First-principles data

the reactant complex of the gas-phase oxidative addition Co(CO)2(NO) + SiH2Cl2 → CoH(SiHCl2)(CO)2(NO), singlet by r2SCAN-D4//ωB97X-D3(BJ) (remark: not checked against measurements; spin-contaminated) => enthalpy minus the summed enthalpies of the isolated reactants, all at 298 K -46.0 kJ/mol
prereaction complex for the ligand exchange IrF6(g) + TiCl4(g) → IrClF5(g) + TiCl3F(g), quartet state by PW6B95-D3(BJ)//ωB97X-D3(BJ) (remark: not checked against measurements; strong spin-orbit coupling is left out) => enthalpy minus the summed enthalpies of the isolated reactants, all at 298 K -37.3 kJ/mol
reactant complex of the gas-phase abstraction Ni(dmap)2 + H → Ni(CH3N(CH2)CH2CH(CH3)O)(dmap) + H2, doublet; dmap: 1-dimethylamino-2-propoxide by PW6B95-D3(BJ)//ωB97X-D3(BJ) (remark: not checked against measurements) => enthalpy minus the summed enthalpies of the isolated reactants, all at 298 K -79.5 kJ/mol
intermediate of the gas-phase oxidative addition Ir(EtCp) + CH4 → IrH(EtCp)(CH3), spin multiplicity 3, containing both old and new bonds by PBE0-D3(BJ)//ωB97X-D3(BJ) (remark: not checked against measurements; strong spin-orbit coupling is left out) => enthalpy minus the summed enthalpies of the isolated reactants, all at 298 K -78.3 kJ/mol
post-reaction complex of the ligand exchange NbI5 + AlCl3 → NbClI4 + AlCl2I in the gas phase, in the singlet electronic state by ωB97M-V//ωB97X-D3(BJ) (remark: not checked against measurements) => enthalpy minus the summed enthalpies of the isolated reactants, all at 298 K -92.2 kJ/mol
prereaction complex for the ligand exchange Ir(CH2CHCH2)(CO)3(g) + Al(CH3)3(g) → Ir(CH3)(CO)3(g) + Al(CH2CHCH2)(CH3)2(g), in the singlet electronic state by PW6B95-D3(BJ)//ωB97X-D3(BJ) (remark: not checked against measurements) => enthalpy minus the summed enthalpies of the isolated reactants, all at 298 K -48.5 kJ/mol
product-side complex on the gas-phase abstraction pathway from Ti(CH3)Cl3 + H to Ti(CH3)Cl2 + HCl, in the doublet electronic state by r2SCAN-D4//ωB97X-D3(BJ) (remark: not checked against measurements) => enthalpy minus the summed enthalpies of the isolated reactants, all at 298 K -25.4 kJ/mol
product complex of the gas-phase silylation Mo((CH3)3CN)2(N(CH3)2)2 + SiH4 → Mo((CH3)3CN)2(N(CH3)2)(SiH3) + HN(CH3)2, in the singlet electronic state by PBE0-D3(BJ)//ωB97X-D3(BJ) (remark: not checked against measurements) => enthalpy minus the summed enthalpies of the isolated reactants, all at 298 K -13.2 kJ/mol
pre-reactive complex of the abstraction ZnCl2 + SiCl3 → ZnCl + SiCl4 in the gas phase, in the doublet electronic state by PW6B95-D3(BJ)//ωB97X-D3(BJ) (remark: not checked against measurements) => enthalpy minus the summed enthalpies of the isolated reactants, all at 298 K -24.8 kJ/mol
intermediate of the gas-phase ligand exchange RhCl(CO)2 + Al(N(CH3)2)3 → Rh(N(CH3)2)(CO)2 + Al(N(CH3)2)2Cl, singlet, with both the reactant and the product bonds by r2SCAN-D4//ωB97X-D3(BJ) (remark: not checked against measurements) => enthalpy minus the summed enthalpies of the isolated reactants, all at 298 K -236.8 kJ/mol
the product complex of the gas-phase reaction MoOF4 + Si(OSiH3)3 → MoOF3 + SiF(OSiH3)3, doublet; second reactant: a molecular model of an E′ centre, which is a threefold Si with an unpaired electron; surface modeled: silica by PBE0-D3(BJ)//ωB97X-D3(BJ) (remark: not checked against measurements) => enthalpy minus the summed enthalpies of the isolated reactants, all at 298 K -334.0 kJ/mol
the reactant complex of the gas-phase reaction MoCl5 + SiH3OSiOSiH3 → Mo(SiCl(OSiH3)2)Cl4, doublet; second reactant: a molecular model of a twofold Si, which is a silylene; surface modeled: silica by PW6B95-D3(BJ)//ωB97X-D3(BJ) (remark: not checked against measurements) => enthalpy minus the summed enthalpies of the isolated reactants, all at 298 K -68.7 kJ/mol
intermediate formed when TiF4 undergoes gas-phase ligand exchange with Al(C2H5)3 to yield Ti(C2H5)F3 and Al(C2H5)2F, singlet, with both the reactant and the product bonds by PBE0-D3(BJ)//ωB97X-D3(BJ) (remark: not checked against measurements) => enthalpy minus the summed enthalpies of the isolated reactants, all at 298 K -67.5 kJ/mol
post-reaction complex of the abstraction NbF5 + SiCl3 → NbF4 + SiCl3F in the gas phase, in the doublet electronic state by PW6B95-D3(BJ)//ωB97X-D3(BJ) (remark: not checked against measurements) => enthalpy minus the summed enthalpies of the isolated reactants, all at 298 K -148.0 kJ/mol
reactant complex of the gas-phase protolysis Al(CH3CH(CH3)O)(CH3)2 + HCl → Al(CH3)2Cl + CH3CH(CH3)OH, in the singlet electronic state by PW6B95-D3(BJ)//ωB97X-D3(BJ) (remark: not checked against measurements) => enthalpy minus the summed enthalpies of the isolated reactants, all at 298 K -31.0 kJ/mol
reactant complex of the gas-phase reaction Si(CH3)2(N(CH3)2)2 + SiH3OH → Si(CH3)2(OSiH3)(N(CH3)2) + HN(CH3)2, singlet; second reactant: a molecular model of a lone silanol, in its smallest model; surface modeled: silica by PBE0-D3(BJ)//ωB97X-D3(BJ) (remark: not checked against measurements) => enthalpy minus the summed enthalpies of the isolated reactants, all at 298 K -38.2 kJ/mol
post-reaction complex of the ligand exchange SnCl2 + Si2H6 → SnHCl + SiH3SiH2Cl in the gas phase, in the singlet electronic state by ωB97M-V//ωB97X-D3(BJ) (remark: not checked against measurements) => enthalpy minus the summed enthalpies of the isolated reactants, all at 298 K 22.6 kJ/mol
pre-reactive complex of the abstraction RhCl(CO)2 + SiCl3 → Rh(CO)2 + SiCl4 in the gas phase, in the doublet electronic state by ωB97M-V//ωB97X-D3(BJ) (remark: not checked against measurements) => enthalpy minus the summed enthalpies of the isolated reactants, all at 298 K -187.3 kJ/mol
the reactant complex of the gas-phase reaction HfI4 + Si(OH)(OSiH3)3 → Hf(OH)I3 + SiI(OSiH3)3, singlet; second reactant: a molecular model of a lone silanol; surface modeled: silica by PBE0-D3(BJ)//ωB97X-D3(BJ) (remark: not checked against measurements) => enthalpy minus the summed enthalpies of the isolated reactants, all at 298 K -78.7 kJ/mol
the product complex of the gas-phase reaction CoCp(CO)2 + Si(CH3)(OSiH3)3 → Co(CH3)(CO)2 + Si(OSiH3)3(cyclo[CHCHCHCHCH]), singlet; second reactant: a molecular model of a methyl; surface modeled: a low-k organosilicate by r2SCAN-D4//ωB97X-D3(BJ) (remark: not checked against measurements) => enthalpy minus the summed enthalpies of the isolated reactants, all at 298 K 120.7 kJ/mol
the reactant complex of the gas-phase oxidative addition RhCp + HI → RhHCpI, triplet by r2SCAN-D4//ωB97X-D3(BJ) (remark: not checked against measurements) => enthalpy minus the summed enthalpies of the isolated reactants, all at 298 K -97.5 kJ/mol
the reactant complex of the gas-phase reaction Mo(CO)5 + Si(OH)2(OSiH3)2 → MoH(OSi(OH)(OSiH3)2)(CO)5, singlet; second reactant: a molecular model of a geminal silanol; surface modeled: silica by PW6B95-D3(BJ)//ωB97X-D3(BJ) (remark: not checked against measurements) => enthalpy minus the summed enthalpies of the isolated reactants, all at 298 K -96.4 kJ/mol
reactant complex of the gas-phase oxygen transfer Ru(chd)(CO)2 + N2O → RuO(chd)(CO)2 + N2, singlet; chd: 1,3-cyclohexadiene by r2SCAN-D4//ωB97X-D3(BJ) (remark: not checked against measurements) => enthalpy minus the summed enthalpies of the isolated reactants, all at 298 K -60.9 kJ/mol
reactant complex of the gas-phase ligand exchange Ni(CH2CHCH2)Cp + Al(CH3)2Cl → NiCpCl + Al(CH2CHCH2)(CH3)2, in the singlet electronic state by PW6B95-D3(BJ)//ωB97X-D3(BJ) (remark: not checked against measurements; spin-contaminated) => enthalpy minus the summed enthalpies of the isolated reactants, all at 298 K -40.7 kJ/mol
reactant complex of the gas-phase ligand exchange Ti(N(CH3)2)3Cp + AlH3 → TiH(N(CH3)2)2Cp + AlH2(N(CH3)2), in the singlet electronic state by PW6B95-D3(BJ)//ωB97X-D3(BJ) (remark: not checked against measurements) => enthalpy minus the summed enthalpies of the isolated reactants, all at 298 K -130.5 kJ/mol
intermediate along the Rh(CH2CHCH2)(CO)2 + SiH4 → Rh(SiH3)(CO)2 + CH3CHCH2 silylation pathway in the gas phase, spin singlet, Rh-C retained and Rh-Si formed, other reacting bonds absent by PW6B95-D3(BJ)//ωB97X-D3(BJ) (remark: not checked against measurements) => enthalpy minus the summed enthalpies of the isolated reactants, all at 298 K -4.0 kJ/mol
post-reaction complex of the ligand exchange IrCl(CO)3 + Al(CH3)3 → Ir(CH3)(CO)3 + Al(CH3)2Cl in the gas phase, in the singlet electronic state by ωB97M-V//ωB97X-D3(BJ) (remark: not checked against measurements) => enthalpy minus the summed enthalpies of the isolated reactants, all at 298 K -123.2 kJ/mol
reactant complex of the gas-phase reaction Si(CH3)3(NHSi(CH3)3) + Si(OH)2(OSiH3)2 → Si(CH3)3(OSi(OH)(OSiH3)2) + Si(CH3)3(NH2), singlet; second reactant: a molecular model of a geminal silanol; surface modeled: silica by r2SCAN-D4//ωB97X-D3(BJ) (remark: not checked against measurements) => enthalpy minus the summed enthalpies of the isolated reactants, all at 298 K -43.6 kJ/mol
intermediate formed when AlH(CH3)2 undergoes gas-phase ligand exchange with Al(C2H5)3 to yield AlH(C2H5)(CH3) and Al(C2H5)2(CH3), singlet, with both the reactant and the product bonds by PBE0-D3(BJ)//ωB97X-D3(BJ) (remark: not checked against measurements) => enthalpy minus the summed enthalpies of the isolated reactants, all at 298 K -99.8 kJ/mol
intermediate formed when NbI5 undergoes gas-phase ligand exchange with Al(CH3)3 to yield Nb(CH3)I4 and Al(CH3)2I, singlet, with both the reactant and the product bonds by r2SCAN-D4//ωB97X-D3(BJ) (remark: not checked against measurements) => enthalpy minus the summed enthalpies of the isolated reactants, all at 298 K -42.4 kJ/mol
prereaction complex for HfI4(g) + Si(NH2)3(g) → HfI3(g) + SiI(NH2)3(g), doublet; second reactant: a molecular model of a K centre, which is a threefold Si with an unpaired electron; surface modeled: silicon nitride by ωB97M-V//ωB97X-D3(BJ) (remark: not checked against measurements; strong spin-orbit coupling is left out) => enthalpy minus the summed enthalpies of the isolated reactants, all at 298 K -153.8 kJ/mol
product complex of the gas-phase reaction Hf(CH3)2Cp2 + SiH(OSiH3)3 → HfH(CH3)2Cp + Si(OSiH3)3(cyclo[CHCHCHCHCH]), singlet; second reactant: a molecular model of a hydride; surface modeled: silica by PBE0-D3(BJ)//ωB97X-D3(BJ) (remark: not checked against measurements) => enthalpy minus the summed enthalpies of the isolated reactants, all at 298 K 102.6 kJ/mol